bare Ru(0001) slab, reaction AlEt3 → AlEt2* + Et* (AlEt3 = triethylaluminium) at a full inhibitor layer of (dimethylamino)trimethylsilane (bound by SiMe3(NMe2) → SiC5H14N* + ½ H2; 1.9 per nm²), less one molecule per cell,, 1.57 nm² surface unit cell by rev-vdW-DF2//r²SCAN+rVV10 (remark: not checked against measurements; other bonds change too) -> reaction energy (from the separated reactants to the adsorbed products) -2.28 eV
*MoOF → *MoO + *F over Mo(110) by rev-vdW-DF2 (remark: this method puts whole depositions too far uphill) -> reaction energy (each species adsorbed separately) 0.53 eV